DFT results

We ran r2SCAN+rVV10 on CaGeP2S6 [Pc] and found that its density is 2.81 g/cm^3, its decomposition energy ΔE$_d$ (compound minus competing phases) is 20 meV atom⁻¹ and its atomisation energy per atom is 3.95 eV/atom.
When cubic perovskite CaH$_3$K is calculated with r²SCAN, the density is 1.55 g/cm^3, the decomposition energy ΔE$_d$ (compound minus competing phases) is 37 meV atom⁻¹ and the atomisation energy per atom is 2.47 eV/atom.
When TeI (tellurium(I) iodide) [Cm, No. 8] is calculated with optB86b-vdW, the density is 5.74 g/cm^3. Measurements on TeI (β, C2/m) find a density of 5.57 g/cm³ (single crystal, observed density, direct density measurement).
We ran r²SCAN on AcHfO3 [Pm-3m] and found that its density is 10.45 g/cm^3, its decomposition energy ΔE$_d$ (compound minus competing phases) is 231 meV atom⁻¹, its atomisation energy per atom is 7.05 eV/atom and its total density of states (TDOS) at E$_F$ is 0.35 per eV per atom.
We ran r2SCAN+rVV10 on BaH$_2$Se$_2$ [C2/c, No. 15] and found that its density is 4.04 g/cm^3, its decomposition energy ΔE$_d$ (compound minus competing phases) is 86 meV atom⁻¹ and its atomisation energy per atom is 3.36 eV/atom.
We ran r²SCAN on CrHf$_2$InSe$_6$ [R$\bar{3}$, No. 148] and found that its density is 5.74 g/cm^3, its decomposition energy ΔE$_d$ (compound minus competing phases) is 33 meV atom⁻¹ and its atomisation energy per atom is 4.56 eV/atom.
When ordered Ba$_2$Hg$_{0.5}$Zn$_{0.5}$As$_2$ [I222, No. 23] is calculated with r2SCAN+rVV10, the density is 5.88 g/cm^3, the decomposition energy ΔE$_d$ (compound minus competing phases) is 33 meV atom⁻¹ and the atomisation energy per atom is 3.46 eV/atom.
When antiperovskite HLi$_3$Se is calculated with r2SCAN+rVV10, the density is 2.78 g/cm^3, the decomposition energy ΔE$_d$ (compound minus competing phases) is 27 meV atom⁻¹ and the atomisation energy per atom is 3.00 eV/atom.
We ran GGA-PBEsol on MoO3 [P31m] and found that its density is 3.93 g/cm^3. Measurements on MoO3 (orthorhombic, Pnma) find a density of 4.6 g/cm³.
We ran r²SCAN on Au$_3$Cs$_3$Sb$_2$ [R$\bar{3}$m, No. 166] and found that its density is 6.80 g/cm^3 and its atomisation energy per atom is 2.76 eV/atom.
We ran GGA-PBEsol on BaClNSr [P2$_1$/m, No. 11] and found that its density is 4.65 g/cm^3.
We ran r2SCAN+rVV10 on As$_3$S$_6$Sb [Pc, No. 7] and found that its density is 3.68 g/cm^3, its decomposition energy ΔE$_d$ (compound minus competing phases) is 13 meV atom⁻¹ and its atomisation energy per atom is 3.24 eV/atom.
When BaPbS$_2$ [Pm, No. 6] is calculated with r2SCAN+rVV10, the density is 5.64 g/cm^3, the decomposition energy ΔE$_d$ (compound minus competing phases) is 6 meV atom⁻¹ and the atomisation energy per atom is 4.42 eV/atom.
We ran r²SCAN on Au$_2$CaPt$_3$ [P6/mmm, No. 191] and found that its density is 14.81 g/cm^3, its atomisation energy per atom is 4.85 eV/atom and its total density of states (TDOS) at E$_F$ is 0.461 per eV per atom.
When I-Cu2MoS4 [I-42m] is calculated with r2SCAN+rVV10, the density is 4.02 g/cm^3 and the atomisation energy per atom is 4.32 eV/atom.
We ran r²SCAN on BaGeMg [P4/nmm, No. 129] and found that its density is 4.51 g/cm^3, its decomposition energy ΔE$_d$ (compound minus competing phases) is -102 meV atom⁻¹, its atomisation energy per atom is 3.19 eV/atom and its total density of states (TDOS) at E$_F$ is 0.08 per eV per atom. As measured, it has a density of 4.54 g/cm³ (anti-PbFCl type, directly measured density).
When PrOs2B2 [Fddd] is calculated with r²SCAN, the density is 11.86 g/cm^3, the decomposition energy ΔE$_d$ (compound minus competing phases) is -55 meV atom⁻¹ and the total density of states (TDOS) at E$_F$ is 0.35 per eV per atom.
When SnAsBr [P3m1] is calculated with r2SCAN+rVV10, the density is 5.32 g/cm^3 and the atomisation energy per atom is 2.90 eV/atom.
We ran r²SCAN on NaBaIrH6 [F-43m] and found that its density is 5.04 g/cm^3, its decomposition energy ΔE$_d$ (compound minus competing phases) is -28 meV atom⁻¹ and its atomisation energy per atom is 3.32 eV/atom.
We ran r²SCAN on Br$_2$H$_6$N$_2$Sn [C2, No. 5] and found that its density is 2.98 g/cm^3, its decomposition energy ΔE$_d$ (compound minus competing phases) is -2 meV atom⁻¹ and its atomisation energy per atom is 3.21 eV/atom.
We ran optB86b-vdW on TlSbS$_2$ (thallium antimony disulfide) [R$\bar{3}$m, No. 166] and found that its density is 6.31 g/cm^3. As measured, TlSbS2 (weissbergite, P-1) has a density of 5.79 g/cm³.
When Pd2AgH2 [P-3m1] is calculated with r²SCAN, the density is 9.79 g/cm^3, the decomposition energy ΔE$_d$ (compound minus competing phases) is 15 meV atom⁻¹, the atomisation energy per atom is 3.23 eV/atom and the total density of states (TDOS) at E$_F$ is 0.24 per eV per atom.
When CaCl$_2$HgO [P2$_1$/m, No. 11] is calculated with r2SCAN+rVV10, the density is 4.80 g/cm^3 and the atomisation energy per atom is 3.58 eV/atom.
When CaZrS2 [R-3m] is calculated with r²SCAN, the density is 4.10 g/cm^3, the decomposition energy ΔE$_d$ (compound minus competing phases) is 187 meV atom⁻¹, the atomisation energy per atom is 5.39 eV/atom and the total density of states (TDOS) at E$_F$ is 0.50 per eV per atom.